Computed values

According to DFT (r2SCAN), Pt$_6$UY in No. 123 has an average Bader charge of Y of 1.81 e, an average Bader charge of U of 1.80 e and an average Bader charge of Pt of -0.60 e.
At the DFT (r2SCAN) level, SrCu2Zn in Pmmn shows an average Bader charge of Sr of 1.34 e, an average Bader charge of Cu of -0.53 e and an average Bader charge of Zn of -0.27 e.
At the DFT (r2SCAN) level, AuPtRhHf in No. 119 shows an average Bader charge of Hf of 1.90 e, an average Bader charge of Rh of -0.47 e, an average Bader charge of Pt of -0.87 e and an average Bader charge of Au of -0.56 e.
According to DFT (r2SCAN), BaLa2Ag2Sn2 in R-3m has an average Bader charge of Ba of 1.31 e, an average Bader charge of La of 1.11 e, an average Bader charge of Ag of -0.77 e and an average Bader charge of Sn of -1.00 e.
At the r²SCAN+rVV10 level, C$_{16}$H$_{13}$NO$_4$ in No. 2 shows an average Bader charge of C of 0.12 e, an average Bader charge of H of 0.08 e, an average Bader charge of O of -0.83 e and an average Bader charge of N of 0.37 e.
At the DFT (r2SCAN) level, orthorhombic perovskite TmLaO$_3$ shows an average Bader charge of La of 2.11 e, an average Bader charge of Tm of 2.16 e and an average Bader charge of O of -1.42 e.
According to DFT (r2SCAN), AlAu$_2$Mg in No. 225 has an average Bader charge of Mg of 1.65 e, an average Bader charge of Au of -1.62 e and an average Bader charge of Al of 1.60 e.
At the DFT (r2SCAN) level, In$_5$ZnSc$_6$ in No. 65 shows an average Bader charge of Sc of 1.29 e, an average Bader charge of Zn of -1.15 e and an average Bader charge of In of -1.32 e.
According to r²SCAN+rVV10, GdKCs$_2$Br$_6$ in No. 225 has an average Bader charge of Cs of 0.89 e, an average Bader charge of K of 0.82 e, an average Bader charge of Gd of 2.00 e and an average Bader charge of Br of -0.77 e.
According to r²SCAN+rVV10, LaLiKTe$_4$ in No. 129 has an average Bader charge of K of 0.79 e, an average Bader charge of Li of 0.87 e, an average Bader charge of La of 1.69 e and an average Bader charge of Te of -0.84 e.
According to r²SCAN+rVV10, Ca$_4$SiBr$_4$ in No. 12 has an average Bader charge of Ca of 1.45 e, an average Bader charge of Si of -2.40 e and an average Bader charge of Br of -0.85 e.
At the DFT (r2SCAN) level, ScMgCu2 in P4/mmm shows an average Bader charge of Sc of 1.50 e, an average Bader charge of Mg of 1.53 e and an average Bader charge of Cu of -1.51 e.
According to r²SCAN+rVV10, Ba2CdBr6 in P21/c has an average Bader charge of Ba of 1.58 e, an average Bader charge of Cd of 1.06 e and an average Bader charge of Br of -0.70 e.
According to DFT (r2SCAN), Li3NpS4 in P2/c has an average Bader charge of Li of 0.91 e, an average Bader charge of Np of 2.01 e and an average Bader charge of S of -1.18 e.
According to DFT (r2SCAN), Pd7Ag4Au in P-1 has an average Bader charge of Pd of -0.06 e, an average Bader charge of Ag of 0.14 e and an average Bader charge of Au of -0.18 e.
According to DFT (r2SCAN), Ni$_3$Ho$_2$Si$_5$ in No. 72 has an average Bader charge of Ho of 1.59 e, an average Bader charge of Ni of -0.84 e and an average Bader charge of Si of -0.13 e.